DFT results

YSc2GaC in P4/mmm | PET-OMAD-S (machine-learned potential) | bulk modulus: 89 GPa
TaMnTe2 in P21/c | rVV10 | bulk modulus: 50 GPa